Simulation summary

compound	space group	system	theory	remark	result
orthorhombic Pt2InP	Pmn21	uniaxial strain ε = -2% along [001]	PET-OMAD-S (machine-learned potential)	-	energy relative to the unstrained cell 2.544 meV/atom; uniaxial stress, positive in tension -2.466 GPa
monoclinic Ba2Bi2O2Se3	C2/m	uniaxially strained by +1.5% along [010], zero transverse strain	PET-MAD-S 1.6 (machine-learned potential)	-	energy relative to the unstrained cell 1.521 meV/atom; uniaxial stress, positive in tension 1.188 GPa
CuPt-ordered In0.5Ga0.5Sb	R3m	biaxially strained by +1.5% in the (0001) plane, cell otherwise fixed	DFT (PBEsol)	-	energy relative to the unstrained cell 4.546 meV/atom; mean in-plane stress, positive in tension 1.537 GPa
trigonal TiTa2AlC2	P3m1	strained +2.25% in shear between [11-20] and [0001]	PET-MAD-S 1.6 (machine-learned potential)	-	energy relative to the unstrained cell 2.989 meV/atom; shear stress 3.255 GPa
MnP-type FeP	-	-1.5% isotropic strain within the (001) plane	PET-OMat-S (machine-learned potential)	-	energy relative to the unstrained cell 6.389 meV/atom; mean in-plane stress, positive in tension -6.149 GPa
monoclinic AlNbO4	C2/m	+0.5% uniaxial strain along [100]	DFT (PBE)	-	energy relative to the unstrained cell 0.172 meV/atom; uniaxial stress, positive in tension 1.029 GPa
tetragonal LaNiSi	I41md	-4.5% isotropic strain within the (001) plane	PET-OMat-S (machine-learned potential)	-	energy relative to the unstrained cell 22.28 meV/atom; mean in-plane stress, positive in tension -3.947 GPa
monoclinic ZrVSe4	Pc	-1.2% isotropic strain within the (001) plane	SevenNet-0 (machine-learned potential)	-	energy relative to the unstrained cell 2.221 meV/atom; mean in-plane stress, positive in tension -1.343 GPa
zinc-blende GaN	F-43m	+0.75% uniaxial strain along [111]	MACE-MPA-0+D3(BJ) (machine-learned potential)	-	energy relative to the unstrained cell 0.685 meV/atom; uniaxial stress, positive in tension 2.566 GPa
rhombohedral Cd3Hg2Zn2Te7	R3m	biaxially strained by +2.25% in the (0001) plane, cell otherwise fixed	CHGNet 0.3.0 (machine-learned potential)	-	energy relative to the unstrained cell 5.547 meV/atom; mean in-plane stress, positive in tension 1.109 GPa
Zr2CSn MAX phase	-	uniaxially strained by +1.6% along [11-20], zero transverse strain	PET-MAD-S 1.6 (machine-learned potential)	-	energy relative to the unstrained cell 2.918 meV/atom; uniaxial stress, positive in tension 3.217 GPa
tetragonal GeScInSe4	I-4m2	uniaxial strain ε = -2% along [001]	MACE-MPA-0 (machine-learned potential)	-	energy relative to the unstrained cell 2.960 meV/atom; uniaxial stress, positive in tension -2.008 GPa
orthorhombic ordered PbHf0.5Ti0.5O3	Pmm2	+0.5% isotropic strain within the (001) plane	DFT (PBE)	-	energy relative to the unstrained cell 0.397 meV/atom; mean in-plane stress, positive in tension 0.908 GPa
monoclinic CdHg2Zn3O6	Cm	+3% isotropic strain within the (100) plane	TPSS	-	energy relative to the unstrained cell 6.174 meV/atom; mean in-plane stress, positive in tension 2.715 GPa
tetragonal ordered Al0.5Ga0.5P	P-4m2	uniaxial strain ε = -1.5% along [110]	DFT (PBEsol)	-	energy relative to the unstrained cell 1.265 meV/atom; uniaxial stress, positive in tension -1.298 GPa
tetragonal ordered BaZr0.5Ti0.5O3	P4/mmm	uniaxial strain ε = +2% along [001]	r2SCAN+rVV10	-	energy relative to the unstrained cell 4.553 meV/atom; uniaxial stress, positive in tension 5.177 GPa
monoclinic InGaO3	Cm	uniaxial strain ε = +1.5% along [010]	PET-OMat-S (machine-learned potential)	-	energy relative to the unstrained cell 1.536 meV/atom; uniaxial stress, positive in tension 2.505 GPa
monoclinic TaNb2W3C5	Cm	+2% isotropic strain within the (010) plane	MACE-MPA-0 (machine-learned potential)	-	energy relative to the unstrained cell 12.08 meV/atom; mean in-plane stress, positive in tension 7.913 GPa
zinc-blende Si0.5Ge0.5	-	strained +3.6% in shear between [110] and [001]	MACE-MPA-0 (machine-learned potential)	-	energy relative to the unstrained cell 4.758 meV/atom; shear stress 1.947 GPa
hexagonal ordered W0.5Mo0.5SSe	P-6m2	-1.5% isotropic strain within the (0001) plane	PET-OMAD-S+D3(BJ) (machine-learned potential)	-	energy relative to the unstrained cell 6.946 meV/atom; mean in-plane stress, positive in tension -4.362 GPa
LiCuTi4S8	F-43m	-2% uniaxial strain along [111]	DFT (PBE)	-	energy relative to the unstrained cell 2.027 meV/atom; uniaxial stress, positive in tension -1.786 GPa
orthorhombic H2HgSnO4	Pmc21	+1% isotropic strain within the (001) plane	DFT (r2SCAN)	-	energy relative to the unstrained cell 0.881 meV/atom; mean in-plane stress, positive in tension 1.555 GPa
Cd4Se2STe	Pmm2	+1.5% uniaxial strain along [100]	PET-OMAD-S (machine-learned potential)	-	energy relative to the unstrained cell 0.911 meV/atom; uniaxial stress, positive in tension 0.671 GPa
PtPdS4	-	sheet, -3% biaxial strain in its plane	rev-vdW-DF2	-	energy relative to the unstrained cell 21.76 meV/atom; mean in-plane stress, positive in tension -3.327 N/m
γ-Si3N4	Fd-3m	-1.5% isotropic strain within the (001) plane	DFT (r2SCAN)	-	energy relative to the unstrained cell 7.522 meV/atom; mean in-plane stress, positive in tension -9.984 GPa
rhombohedral KYF4	R-3m	strained +3% in shear between [0001] and [1-100]	DFT (PBE)	-	energy relative to the unstrained cell 1.168 meV/atom; shear stress 0.741 GPa
orthorhombic B4N3P	Pmm2	uniaxially strained by +3.6% along [010], zero transverse strain	PET-MAD-S 1.6 (machine-learned potential)	-	energy relative to the unstrained cell 17.70 meV/atom; uniaxial stress, positive in tension 20.82 GPa
cristobalite-type BAsO4	I-4	uniaxial strain ε = +2% along [110]	PET-OMAD-S+D3(BJ) (machine-learned potential)	-	energy relative to the unstrained cell 1.221 meV/atom; uniaxial stress, positive in tension 1.569 GPa
ScInN2	C2/m	+0.8% biaxial strain in the (001) plane	DFT (PBEsol)	-	energy relative to the unstrained cell 1.776 meV/atom; mean in-plane stress, positive in tension 3.174 GPa
cubic PrYAl4	F-43m	+1% isotropic strain within the (001) plane	MACE-MPA-0 (machine-learned potential)	-	energy relative to the unstrained cell 1.920 meV/atom; mean in-plane stress, positive in tension 1.433 GPa
tetragonal ordered Ga0.4Al0.6As	I-4m2	+0.8% isotropic strain within the (001) plane	CHGNet 0.3.0 (machine-learned potential)	-	energy relative to the unstrained cell 0.332 meV/atom; mean in-plane stress, positive in tension 0.221 GPa
monoclinic ordered W0.5Mo0.5O3	P21/m	-2% isotropic strain within the (001) plane	rVV10	doubtful	energy relative to the unstrained cell 9.503 meV/atom